Calculated properties

Sn3GeO8 in Immm, neutral Ge-on-Sn antisite (site 2 of 2), 24-atom cell by DFT-PBE -> mean radial displacement of the defect's first coordination shell (positive outward) -0.098 Å, largest displacement of a host atom 0.112 Å